DFT results

## abstraction reaction SiH₂Cl₂ + CF₃ → SiHCl₂ + CHF₃ in the gas phase
transition-state theory with Eckart tunneling on CCSD(T)//ωB97X-D3(BJ) results
remark: this method's rates of abstraction were about tenfold off measurements
log10 k_HPL at 100 °C (k in cm³/molecule/s): -16.7
log10 k_HPL at 200 °C (k in cm³/molecule/s): -16.0
log10 k_HPL at 300 °C (k in cm³/molecule/s): -15.5
log10 k_HPL at 400 °C (k in cm³/molecule/s): -15.1

## insertion channel of the gas-phase SiF₂ + MoO₂Br₂ reaction leading to MoO₂(SiBrF₂)Br
transition-state theory with Eckart tunneling on ωB97M-V//ωB97X-D3(BJ) results
remark: this method missed its lab check on rates; a lower saddle may exist; part of the path wasn't followed, so the barrier may be higher; may be far slower at low pressure
log10 k_HPL at 100 °C (k in cm³/molecule/s): -15.4
log10 k_HPL at 200 °C (k in cm³/molecule/s): -15.2
log10 k_HPL at 300 °C (k in cm³/molecule/s): -15.1
log10 k_HPL at 400 °C (k in cm³/molecule/s): -14.9

## vapor-phase conversion of WF₆ and SiH(CH₃)₃ into WHF₅ and SiF(CH₃)₃ by exchange of ligands
transition-state theory with Eckart tunneling on PW6B95-D3(BJ)//ωB97X-D3(BJ) results
remark: not checked against measurements; part of the path wasn't followed, so the barrier may be higher
log10 k_HPL at 100 °C (k in cm³/molecule/s): -24.8
log10 k_HPL at 200 °C (k in cm³/molecule/s): -22.6
log10 k_HPL at 300 °C (k in cm³/molecule/s): -21.1
log10 k_HPL at 400 °C (k in cm³/molecule/s): -20.0

## homogeneous gas reaction MoOCl₃ + SiH₄ → MoH(SiH₃O)Cl₃ (addition route)
transition-state theory with Eckart tunneling on r2SCAN-D4//ωB97X-D3(BJ) results
remark: not checked against measurements; may be far slower at low pressure
log10 k_HPL at 100 °C (k in cm³/molecule/s): -23.0
log10 k_HPL at 200 °C (k in cm³/molecule/s): -21.0
log10 k_HPL at 300 °C (k in cm³/molecule/s): -19.7
log10 k_HPL at 400 °C (k in cm³/molecule/s): -18.8

## H + AlCl₃ → HCl + AlCl₂ (abstraction, gas phase)
transition-state theory with Eckart tunneling on PW6B95-D3(BJ)//ωB97X-D3(BJ) results
log10 k_HPL at 100 °C (k in cm³/molecule/s): -17.6
log10 k_HPL at 200 °C (k in cm³/molecule/s): -16.0
log10 k_HPL at 300 °C (k in cm³/molecule/s): -15.0
log10 k_HPL at 400 °C (k in cm³/molecule/s): -14.2

## homogeneous gas reaction MoOF₄ + CH₃OH → Mo(CH₃O)(OH)F₄ (addition route)
transition-state theory with Eckart tunneling on ωB97M-V//ωB97X-D3(BJ) (ωB97X-V for some structures) results
remark: not checked against measurements; may be far slower at low pressure
log10 k_HPL at 100 °C (k in cm³/molecule/s): -26.1
log10 k_HPL at 200 °C (k in cm³/molecule/s): -23.7
log10 k_HPL at 300 °C (k in cm³/molecule/s): -22.1
log10 k_HPL at 400 °C (k in cm³/molecule/s): -20.9

## gas-phase reaction HfCpCl3 + SiF(OSiH3)3 → HfCl3F + Si(OSiH3)3(cyclo[CHCHCHCHCH]), second reactant: a molecular model of a fluoride; surface modeled: silica
transition-state theory with Eckart tunneling on r2SCAN-D4//ωB97X-D3(BJ) results
remark: not checked against measurements
log10 k_HPL at 100 °C (k in cm³/molecule/s): -39.9
log10 k_HPL at 200 °C (k in cm³/molecule/s): -35.1
log10 k_HPL at 300 °C (k in cm³/molecule/s): -31.9
log10 k_HPL at 400 °C (k in cm³/molecule/s): -29.7

## gas-phase ligand exchange Ti(N(CH3)2)4 + Al(CH3)3 → Ti(N(CH3)2)3(CH3) + Al(N(CH3)2)(CH3)2
transition-state theory with Eckart tunneling on ωB97M-V//ωB97X-D3(BJ) results
remark: not checked against measurements; overstated, as the saddle lies below the reactants
log10 k_HPL at 100 °C (k in cm³/molecule/s): -16.5
log10 k_HPL at 200 °C (k in cm³/molecule/s): -16.3
log10 k_HPL at 300 °C (k in cm³/molecule/s): -16.2
log10 k_HPL at 400 °C (k in cm³/molecule/s): -16.0

## the gas-phase reaction MoOF4 + cyclo[OSiH2OSiH2] → MoO(OSiH2OSiH2F)F3, second reactant: a molecular model of a siloxane ring of two Si; surface modeled: silica
transition-state theory with Eckart tunneling on r2SCAN-D4//ωB97X-D3(BJ) results
remark: not checked against measurements; overstated, as the saddle lies below the reactants
log10 k_HPL at 100 °C (k in cm³/molecule/s): -10.9
log10 k_HPL at 200 °C (k in cm³/molecule/s): -11.6
log10 k_HPL at 300 °C (k in cm³/molecule/s): -12.1
log10 k_HPL at 400 °C (k in cm³/molecule/s): -12.4

## vapor-phase conversion of CuCl and AlH(CH₃)₂ into CuH and Al(CH₃)₂Cl by exchange of ligands
transition-state theory with Eckart tunneling on PBE0-D3(BJ)//ωB97X-D3(BJ) results
remark: not checked against measurements; in ωB97M-V at 300 °C it's limited by collisions, so only an upper bound; overstated, as the saddle lies below the reactants; the pair may be trapped as a complex
log10 k_HPL at 100 °C (k in cm³/molecule/s): -9.4
log10 k_HPL at 200 °C (k in cm³/molecule/s): -9.4
log10 k_HPL at 300 °C (k in cm³/molecule/s): -9.3
log10 k_HPL at 400 °C (k in cm³/molecule/s): -9.3

## gas-phase formation of Ni(CH₂CHCH₂)(HCOO) and CH₃CHCH₂ from Ni(CH₂CHCH₂)₂ and HCOOH by protonolysis
transition-state theory with Eckart tunneling on PW6B95-D3(BJ)//ωB97X-D3(BJ) results
remark: the same calculation in ωB97M-V missed its lab check on rates
log10 k_HPL at 100 °C (k in cm³/molecule/s): -20.3
log10 k_HPL at 200 °C (k in cm³/molecule/s): -19.2
log10 k_HPL at 300 °C (k in cm³/molecule/s): -18.4
log10 k_HPL at 400 °C (k in cm³/molecule/s): -17.8

## gas-phase reaction HfCl4 + SiH3OH → Hf(OSiH3)Cl3 + HCl, second reactant: a molecular model of a lone silanol, in its smallest model; surface modeled: silica
transition-state theory with Eckart tunneling on PBE0-D3(BJ)//ωB97X-D3(BJ) results
remark: not checked against measurements
log10 k_HPL at 100 °C (k in cm³/molecule/s): -13.4
log10 k_HPL at 200 °C (k in cm³/molecule/s): -13.5
log10 k_HPL at 300 °C (k in cm³/molecule/s): -13.6
log10 k_HPL at 400 °C (k in cm³/molecule/s): -13.7

## gas-phase protolysis Ir(acac)(cod) + HCl → Ir(cod)Cl + Hacac, Hacac: acetylacetone (enol), acac: acetylacetonate, cod: 1,5-cyclooctadiene
transition-state theory with Eckart tunneling on r2SCAN-D4//ωB97X-D3(BJ) results
remark: the same calculation in ωB97M-V missed its lab check on rates
log10 k_HPL at 100 °C (k in cm³/molecule/s): -17.2
log10 k_HPL at 200 °C (k in cm³/molecule/s): -16.4
log10 k_HPL at 300 °C (k in cm³/molecule/s): -15.8
log10 k_HPL at 400 °C (k in cm³/molecule/s): -15.4

## oxidative addition of CH₃CH₂I to Ir(acac)(CO)₂ to form Ir(C₂H₅)(acac)I(CO)₂ in the gas phase, acac: acetylacetonate
transition-state theory with Eckart tunneling on PBE0-D3(BJ)//ωB97X-D3(BJ) results
remark: the same calculation in ωB97M-V missed its lab check on rates; may be far slower at low pressure; backside and radical paths weren't searched
log10 k_HPL at 100 °C (k in cm³/molecule/s): -38.0
log10 k_HPL at 200 °C (k in cm³/molecule/s): -33.2
log10 k_HPL at 300 °C (k in cm³/molecule/s): -30.0
log10 k_HPL at 400 °C (k in cm³/molecule/s): -27.7

## gas-phase formation of TiCl₄ and CH₄ from Ti(CH₃)Cl₃ and HCl by protonolysis
transition-state theory with Eckart tunneling on r2SCAN-D4//ωB97X-D3(BJ) results
remark: the same calculation in ωB97M-V missed its lab check on rates
log10 k_HPL at 100 °C (k in cm³/molecule/s): -18.7
log10 k_HPL at 200 °C (k in cm³/molecule/s): -17.6
log10 k_HPL at 300 °C (k in cm³/molecule/s): -16.9
log10 k_HPL at 400 °C (k in cm³/molecule/s): -16.3

## vapor-phase conversion of AlH(CH₃)₂ and SiH₂Cl₂ into Al(CH₃)₂Cl and SiH₃Cl by exchange of ligands
transition-state theory with Eckart tunneling on ωB97M-V//ωB97X-D3(BJ) results
remark: not checked against measurements; overstated, as the saddle lies below the reactants
log10 k_HPL at 100 °C (k in cm³/molecule/s): -14.5
log10 k_HPL at 200 °C (k in cm³/molecule/s): -14.5
log10 k_HPL at 300 °C (k in cm³/molecule/s): -14.5
log10 k_HPL at 400 °C (k in cm³/molecule/s): -14.5